According to RPBE//rev-vdW-DF2, adsorbed AlH(CH3)2 on the Al-terminated γ-phase TiAl(110) slab with a preadsorbed I coverage of 7.3 nm⁻² (1.37 nm² cell) (remark: the layer has a lower arrangement that the search missed; the search may have missed a lower arrangement of the layer; may include a further rebuilding of the surface; a rough estimate, and no saddle; the path's top lies elsewhere) has an energy required to push the molecule through the adsorbed layer, relative to the gas of 1.99 eV.